Formula & Symmetry & Case & Method & Remark & Isotropic ²⁹Si hyperfine coupling a [MHz] & Axial ²⁹Si hyperfine coupling b (A∥ = a + 2b) [MHz] \\
\hline
4H-silicon carbide & P6₃mc & interstitial F neighboring the Si vacancy, 4H polytype, charge -1, spin 1, on the hexagonal site of Si, about Cs symmetry, nucleus: Si with 4 C at 1.81 to 1.91 Å, 1.81 Å from the atom with the most spin, mean of 2 alike & r2SCAN on HSE06 geometries & the isotropic part lacks core polarization & 11.9 & -0.26 \\
beta-Si3N4 & P63/m & C on Si's site next to a vacancy of N, charge 0, spin 1/2, on the N site with 3 Si at a mean 1.73 Å, about Cs symmetry, nucleus: Si with 3 N at 1.76 to 1.79 Å, 3.34 Å from the atom with the most spin & HSE06 & the isotropic part lacks core polarization & -19.9 & -1.45 \\
c-silicon & - & interstitial Cr neighboring a substitutional B impurity, charge 0, spin 5/2, about C3v symmetry, nucleus: Si with 4 Si at 2.35 to 2.36 Å, 4.61 Å from the atom with the most spin, mean of 3 alike & DD-PBE0 on HSE06 geometries & the isotropic part lacks core polarization & -3.79 & -0.22 \\
α-quartz silica & - & substitutional C impurity at the Si site neighboring a substitutional C impurity at the O site, charge -1, spin 1/2, about C1 symmetry, nucleus: Si with 3 O at 1.63 to 1.66 Å and 1 C at 1.85 Å, 1.85 Å from the atom with the most spin & PBEsol on HSE06 geometries & this charge is never the stable one; the isotropic part lacks core polarization & 40.5 & -3.36 \\
zinc blende SiGe & - & Ge vacancy, an ordered alloy, charge -3, spin 1/2, about C2v symmetry, nucleus: Si with 4 Ge at 2.40 to 2.43 Å, 4.32 Å from the atom with the most spin, mean of 4 alike & PBEsol on HSE06 geometries & a lower, rearranged state exists; the state is in doubt; the isotropic part lacks core polarization & -12.4 & -2.16 \\
sinoite (disilicon dinitride oxide) & - & substitutional B impurity at the Si site, charge +1, spin 1, about C1 symmetry, nucleus: Si with 1 O at 1.60 Å and 3 N at 1.70 to 1.82 Å, 1.82 Å from the atom with the most spin & PBEsol on HSE06 geometries & the isotropic part lacks core polarization & 10.1 & 0.16 \\
HfSiO4 & I41/amd & vacancy of O next to interstitial H, charge 0, spin 1/2, about Cs symmetry, nucleus: Si with 1 H at 1.47 Å and 3 O at 1.62 Å, 3.18 Å from the atom with the most spin & DD-PBE0 on HSE06 geometries & this charge is never the stable one; the isotropic part lacks core polarization & -330 & -10.2 \\